Simulation summary

A C atom (in C8H22HfN3; bonded to 2 H, N and C; one of 4 alike) of the adsorbed product of the step O-Hf(NEt2)3* + NH3 → O-Hf(NH2)(NEt2)2* + HNEt2 (earlier: Hf(NEt2)4 binds at O-H and loses NEt2 as HNEt2) on (101) surface of α-cristobalite SiO2 with a single-silanol density of 4.9 nm⁻² (adsorbate coverage of 0.61 per nm²) was studied in PBEsol ΔSCF on r²SCAN+rVV10 geometries (remark: its lab check passed, but had no case like this; the product may have lower forms), where its C 1s XPS peak position on a binding-energy scale zeroed at the adsorbate-free surface's vacuum level and calibrated with one measured line equals 290.77 eV.